HfF4(-111), reaction Hf* + 4 F* → Hf vacancy + HfF4(g) at a top Hf atom (originally bonded to 6 F), 1.78 nm² cell by ωB97M-V//r2SCAN+rVV10 (remark: not checked against measurements) => desorption energy of the volatile etch product 2.95 eV
a-ZrF4, reaction Zr(NMe2)2* + 2 F* → Zr vacancy + ZrF2(NMe2)2(g) at a top Zr atom (originally bonded to 6 F), 1.39 nm^2 surface supercell by rev-vdW-DF2//r2SCAN+rVV10 (remark: not checked against measurements; a state may be metastable; one site of one small amorphous model) => desorption energy of the volatile etch product 2.75 eV
α-AlF3(01-12), six-coordinated site, reaction Al(CH3CN)* + 3 F* → Al vacancy + AlF3(CH3CN)(g) at a top Al atom (originally bonded to 6 F), 1.92 nm^2 surface supercell by RPBE//r2SCAN+rVV10 (remark: not checked against measurements; a state may be metastable) => desorption energy of the volatile etch product 2.93 eV
(10-10) LaCl3 surface, reaction La(dmae)3* → La vacancy + La(dmae)3(g) (dmae = 2-dimethylaminoethoxide) at a top La atom (originally bonded to 8 Cl), 1.96 nm^2 surface supercell by rev-vdW-DF2//r2SCAN+rVV10 (remark: not checked against measurements) => desorption energy of the volatile etch product 4.60 eV